DFT results

* bare Ta(110), surface Ta atom (bonded to 10 Ta, and to 2 F of the adsorbate; 0.1 Å above the adsorbate-free surface's top heavy atom) beside reacted XeF2 (split into Xe (with no bond to the surface) and 2 × F (on Ta)), coverage 0.81 per nm²: r2SCAN on r2SCAN+rVV10 geometries (remark: other products may be lower) Bader charge of Ta (ground state) 0.37 e, Bader charge of Ta (with the core hole, counting its charge) -0.29 e